Simulation summary

crystal & space group & case & theory & remark & result \\
\hline
MeSH adsorbed on amorphous SiO2 with 2.1 OSiMe3 and 2.1 OH per nm² & - & coverage 0.69 per nm², intact & r2SCAN+rVV10 & distant slab atoms move, so it may depend on the cell's size; one small patch, and a learned potential made the glass; the surface is metastable, as it has a lower form & surface distortion energy 0.19 eV; ΔE_def of the adsorbate 0.00 eV; interaction energy of the strained adsorbate and surface in the distortion/interaction analysis -0.71 eV; nonlocal dispersion contribution to the adsorption energy -0.22 eV; change in vibrational zero-point energy (ZPE) due to adsorption 0.05 eV; highest harmonic wavenumber of the adsorbate 3148 1/cm \\
reaction CH3C(CH2)C(CH3)CH3* → dmbd* + H* on Al-terminated RuAl(100) & - & dmbd: 2,3-dimethylbutadiene & optB88-vdW//rev-vdW-DF2 & not checked against measurements & energy change of the surface reaction, each species adsorbed on its own -0.16 eV \\
solid Co(C7H10N2)2(C8H5F3NO)2 (C7H10N2 has SMILES CN(C)c1ccncc1, C8H5F3NO has SMILES [O-]C(=Cc1ccccn1)C(F)(F)F) & - & molecular crystal, space group P-1, 1 formula unit per primitive cell & rev-vdW-DF2 & this method missed its lab check on differences between like compounds; a free molecule has an imaginary mode; this functional's sublimation energies depend on the pseudopotentials & electronic sublimation energy (no vibrational corrections) 229.2 kJ/mol; latent heat of sublimation at 298 K 224.2 kJ/mol; E(unrelaxed isolated molecule) − E(crystal per molecule) 236.0 kJ/mol; conformational energy change from the in-crystal to the relaxed gas-phase geometry -6.9 kJ/mol \\
amorphous Al2SiO5 & - & reaction Si-O + NH3 → Si-NH2 + H-O of one molecule with one Si-O bond, at one 1.66 Å bond picked as typical, with the attacked Si bonded to 4 O, and the leaving O to 1 Si and 2 Al at angles of 106° and 116° to the bond & PBE0-D3(BJ) on r2SCAN+rVV10 geometries & not checked against measurements; a learned potential made the glass; other bonds change too; the search is unsure in glasses with a metal & reactant complex energy with respect to the isolated molecule and the empty glass -0.72 eV \\
beta-Ga2O3 & C2/m & Co on Ga's site, octahedral Ga site, neutral, averaged over directions & HSE06 (partly with r2SCAN force constants) + T-matrix and Boltzmann transport & the same calculation in r2SCAN missed its lab check & defect concentration for a 10% reduction in lattice thermal conductivity at 300 K 3.5e+20 cm⁻³ \\
amorphous indium-gallium oxide (1:1 In:Ga) & - & Ga atom (bonded to 5 O; 4.00 Å from the defect) at interstitial H (charge -1; as a hydroxyl; nearest metals Ga at 2.5 Å, In at 2.7 Å, Ga at 2.8 Å, In at 3.1 Å and Ga at 3.3 Å) & DFT-r2SCAN & not checked against measurements; a learned potential made the glass; it may ionize in a larger cell; metals trap two of the electrons, and in HSE06 such forms are almost never as stable as charge +1; includes a lasting rearrangement of the glass; without the cell's charged background, about 0.2 eV higher per unit of positive charge; with the core hole its sign may differ & Ga 1s BE shift (initial state only) vs. mean Ga BE of the defect-free film -0.20 eV; initial-state contribution to the Ga 1s binding energy shift, referenced to the same atom with no defect present -0.04 eV \\
amorphous In-Ga-Zn oxide (In:Ga:Zn = 1:2:1) & - & In atom (neighbours O at 2.09, 2.18, 2.20, 2.22 and 2.23 Å; nearest metal Ga at 3.26 Å; 2.3 Å from the defect) at an O vacancy (charge +1; the missing O was bonded to 2 In and 1 Ga; nearest metals Ga at 1.9 Å, In at 2.2 Å, In at 2.3 Å, Zn at 2.9 Å and In at 3.7 Å) & DFT-r2SCAN & not checked against measurements; a learned potential made the glass; this method's Ga and In couplings were 30 to 70% too small in two measured radicals; the isotropic part lacks core polarization; this form is never the stable one in HSE06 & isotropic hyperfine parameter a for In-115 188 MHz; ¹¹⁵In hyperfine coupling tensor principal component (smallest in magnitude) 178 MHz; principal hyperfine parameter A_ii of ¹¹⁵In (second largest in magnitude) 178 MHz; largest-magnitude principal value of the ¹¹⁵In hyperfine tensor 208 MHz \\
Al,Nb-codoped polar orthorhombic HfO2 (Pca2₁) with 6.25% Al and 6.25% Nb on the cation sites & - & zero stress, single Hf28Al2Nb2O64 SQS cell, homogeneous polarization switching with polar and spacer layers interchanged & DFT-PBEsol & the same calculation in r2SCAN+rVV10 missed its lab check; real films switch at far lower fields & E_c,int from the path's maximum slope, forward direction 11.2 MV/cm; intrinsic coercive field for backward switching, from the steepest slope of the energy path 11.1 MV/cm \\
oxidative addition Ru(CO)3(g) + CH4(g) → RuH(CH3)(CO)3(g) & - & - & ωB97X-D3(BJ) & - & transition-state entropy at 298 K and 1 bar (relative to the separated reactants, singlet path) -145.6 J/(mol K); zero-point contribution to the transition-state enthalpy (relative to the separated reactants, singlet path) -2.5 kJ/mol \\
wurtzite AlN with Si on 8.33% of the cation sites and C on 8.33% of the anion sites & - & stress-free, one quasi-random Al44Si4C4N44 cell & DFT-HSE06 & the same calculation in r2SCAN+rVV10 missed its lab check & electromechanical coupling coefficient k_t² 7.0 % \\
Mo substituting for one Pt atom in the first layer of the Pt(111) surface & - & - & RPBE on rescaled rev-vdW-DF2 geometries & the same calculation in rev-vdW-DF2 missed its lab check on pure metals & substitution energy E_sub (Mo on the Pt site, elemental solid reference states) -0.71 eV; energy change on moving the impurity to this site from an equivalent site 4.6 Å below the surface 1.04 eV \\
an O vacancy in amorphous In-Ga-Zn oxide (In:Ga:Zn = 2:3:1) & - & - & DFT-HSE06 & a learned potential made the glass; not checked against measurements & standard deviation among samples of the long-range migration barrier measured from the deepest site, charge +2 0.28 eV \\